{"formula": "cubic Ta", "sg": "Im-3m", "case": "randomly distributed N interstitials, N_defects/N_sites = 12.0/100", "xc": "r2SCAN on PBEsol geometries", "DOS at E_F [states/(eV atom)]": 0.81}
{"formula": "hexagonal VSi2", "sg": "P6222", "case": "free-standing (0001) slab, 0.21 nm thick,, number of atomic layers N = 1", "xc": "PBEsol on rescaled r2SCAN geometries", "DOS at E_F [states/(eV atom)]": 1.23}
{"formula": "cubic Al", "sg": "Fm-3m", "case": "Si randomly substituted for Al, N_defects/N_sites = 12.0/100", "xc": "r2SCAN on PBEsol geometries", "DOS at E_F [states/(eV atom)]": 0.38}
{"formula": "Rh", "sg": "Fm-3m", "case": "free-standing 0.76 nm thick (100) film, 4 atomic layers, with 6.9 N atoms/nm² adsorbed in an ordered layer on the top face", "xc": "DFT-r2SCAN", "DOS(E_F) normalised by the number of atoms in the conductor [states/(eV atom)]": 1.39}
{"formula": "RuSi", "sg": "Pm-3m", "case": "free-standing 0.93 nm diameter [100] nanowire, 16 atoms per repeat, as Ru8Si8", "xc": "PBEsol + non-self-consistent spin-orbit coupling on rescaled r2SCAN geometries", "remark": "functionals differ widely on its moments; its moments gain little, and may vanish with more k-points", "DOS at E_F [states/(eV atom)]": 0.804}
{"formula": "Pt", "sg": "Fm-3m", "case": "free-standing 0.63 nm diameter [100] nanowire, 8 atoms per repeat", "xc": "RPBE on rescaled PBEsol geometries", "DOS at E_F [states/(eV atom)]": 2.33}
{"formula": "cubic Mo3Si", "sg": "Pm-3n", "case": "Mo randomly substituted for Si, Si-site fraction 48%, overall site fraction 12.0/100", "xc": "LDA on PBEsol geometries", "DOS at E_F [states/(eV atom)]": 0.64}
{"formula": "cubic Ir", "sg": "Fm-3m", "case": "free-standing (100) slab, 0.77 nm thick,, 4 layers of atoms, upper face decorated with ordered nitrogen adatoms at an areal density of 6.7 nm⁻²", "xc": "PBEsol + non-self-consistent spin-orbit coupling on rescaled r2SCAN geometries", "DOS(E_F) normalised by the number of atoms in the conductor [states/(eV atom)]": 1.20}
{"formula": "structurally amorphous WSi2", "case": "liquid-quenched", "xc": "DFT-PBEsol", "remark": "not fully relaxed; a learned potential made the glass", "DOS at E_F [states/(eV atom)]": 0.38, "energy above the I4/mmm crystal [eV/atom]": 0.476}
{"formula": "Al3Ti", "sg": "I4/mmm", "case": "randomly placed Ti atoms on Al sites, D022 structure, 3.1 per 100 lattice sites, or 4% of the Al sites", "xc": "LDA on PBEsol geometries", "DOS at E_F [states/(eV atom)]": 0.51}
{"formula": "hexagonal Ru", "sg": "P63/mmc", "case": "free-standing (10-10) slab, 1.17 nm thick,, 10-layer slab, Ru-terminated on both sides with an as-cut outer interlayer spacing of 0.78 Å, ordered O adlayer on the top surface at 8.7 atoms/nm²", "xc": "DFT-r2SCAN", "remark": "magnetic here, unlike the bulk, perhaps spuriously; functionals differ widely on its moments", "DOS(E_F) normalised by the number of atoms in the conductor [states/(eV atom)]": 0.938}
{"formula": "orthorhombic TiSi2", "sg": "Fddd", "case": "random distribution of titanium vacancies, Ti-site fraction 36%, overall site fraction 11.9/100", "xc": "LDA on PBEsol geometries", "DOS at E_F [states/(eV atom)]": 0.45}
{"formula": "cubic TaC", "sg": "Fm-3m", "case": "Cl randomly substituted for C, C-site fraction 12%, overall site fraction 5.8/100", "xc": "LDA on PBEsol geometries", "DOS at E_F [states/(eV atom)]": 0.34}
{"formula": "Os", "sg": "P63/mmc", "case": "free-standing 1.16 nm diameter [10-10] nanowire, 36 atoms per repeat", "xc": "RPBE on rescaled r2SCAN geometries", "remark": "functionals differ widely on its moments", "DOS at E_F [states/(eV atom)]": 1.25}
{"formula": "NiAl", "sg": "Pm-3m", "case": "free-standing 3.04 nm thick (110) film, 15 atomic layers", "xc": "PBEsol on rescaled r2SCAN geometries", "DOS at E_F [states/(eV atom)]": 0.424}
{"formula": "cubic RuAl", "sg": "Pm-3m", "case": "free-standing [111] NW (diameter 0.96 nm), wire stoichiometry Al14Ru14, 28 atoms in the 1D unit cell", "xc": "PBEsol on rescaled r2SCAN geometries", "remark": "functionals differ widely on its moments", "DOS at E_F [states/(eV atom)]": 1.13}
{"formula": "tetragonal Al3Zr", "sg": "I4/mmm", "case": "Al randomly substituted for Zr, Strukturbericht D023, 5.8 defects/100 lattice sites = 23% of Zr sites", "xc": "r2SCAN on PBEsol geometries", "DOS at E_F [states/(eV atom)]": 0.33}
{"formula": "hexagonal WC", "sg": "P-6m2", "case": "Si randomly substituted for W, W-site fraction 12%, overall site fraction 5.9/100", "xc": "DFT-PBEsol", "remark": "some light atoms bonded to each other", "DOS at E_F [states/(eV atom)]": 0.23}
{"formula": "cubic Cu", "sg": "Fm-3m", "case": "randomly distributed N interstitials, N_defects/N_sites = 5.8/100", "xc": "DFT-PBEsol", "DOS at E_F [states/(eV atom)]": 0.32}
{"formula": "cubic OsSi", "sg": "Pm-3m", "case": "random distribution of silicon vacancies, Si-site fraction 12%, overall site fraction 6.1/100", "xc": "LDA on PBEsol geometries", "DOS at E_F [states/(eV atom)]": 0.47}
{"formula": "cubic ZrN", "sg": "Fm-3m", "case": "free-standing [111] NW (diameter 0.44 nm), wire stoichiometry Zr5N5, 10 atoms in the 1D unit cell", "xc": "DFT-r2SCAN", "remark": "magnetic here, unlike the bulk, perhaps spuriously", "Fermi-level density of states D(E_F) after broadening (E_F lying in the energy gap) [states/(eV atom)]": 0.000}
{"formula": "cubic RhSi", "sg": "P213", "case": "free-standing [100] NW (diameter 0.46 nm), wire stoichiometry Rh3Si3, 6 atoms in the 1D unit cell", "xc": "RPBE on rescaled r2SCAN geometries", "remark": "partly reconstructed from the ideal cut", "DOS at E_F [states/(eV atom)]": 0.562}
{"formula": "structurally amorphous Ru65P35", "case": "liquid-quenched", "xc": "r2SCAN on PBEsol geometries", "remark": "a learned potential made the glass", "DOS at E_F [states/(eV atom)]": 0.65}
{"formula": "orthorhombic Ru2Si", "sg": "Pnma", "case": "Si randomly substituted for Ru, Ru-site fraction 9%, overall site fraction 6.2/100", "xc": "LDA on PBEsol geometries", "DOS at E_F [states/(eV atom)]": 0.67}
{"formula": "structurally amorphous NbSi2", "case": "liquid-quenched", "xc": "LDA on PBEsol geometries", "remark": "a learned potential made the glass", "DOS at E_F [states/(eV atom)]": 0.46, "energy above the P6222 crystal [eV/atom]": 0.392}
{"formula": "structurally amorphous Ir35Si65", "case": "liquid-quenched", "xc": "DFT-PBEsol", "remark": "a learned potential made the glass", "DOS at E_F [states/(eV atom)]": 0.25}
{"formula": "MoSi2", "sg": "I4/mmm", "case": "free-standing 1.26 nm diameter [100] nanowire, 30 atoms per repeat, as Mo10Si20", "xc": "RPBE on rescaled r2SCAN geometries", "DOS at E_F [states/(eV atom)]": 0.403}
{"formula": "cubic Mo3Al", "sg": "Pm-3n", "case": "anti-site disordering, chemical long-range order 0.75 on a scale from 0 for random to 1 for ordered", "xc": "r2SCAN on PBEsol geometries", "DOS at E_F [states/(eV atom)]": 0.53, "energy per atom relative to the perfect crystal [eV atom⁻¹]": 0.112}
{"formula": "cubic Au", "sg": "Fm-3m", "case": "free-standing (111) slab, 4.05 nm thick,, 17 monolayers", "xc": "RPBE on rescaled r2SCAN geometries", "DOS at E_F [states/(eV atom)]": 0.302}
{"formula": "NiSi2", "sg": "Fm-3m", "case": "randomly placed Ge atoms on Si sites, 12.1 per 100 lattice sites, or 18% of the Si sites", "xc": "LDA on PBEsol geometries", "DOS at E_F [states/(eV atom)]": 0.32}
{"formula": "cubic CoAl", "sg": "Pm-3m", "case": "free-standing [110] NW (diameter 0.93 nm), wire stoichiometry Al12Co12, 24 atoms in the 1D unit cell", "xc": "DFT-PBEsol", "DOS at E_F [states/(eV atom)]": 1.02}
{"formula": "hexagonal Al3Ir", "sg": "P63/mmc", "case": "random distribution of iridium vacancies, Ir-site fraction 25%, overall site fraction 6.2/100", "xc": "LDA on PBEsol geometries", "remark": "the perfect host distorts too; many defects may have changed form on relaxing", "DOS at E_F [states/(eV atom)]": 0.24}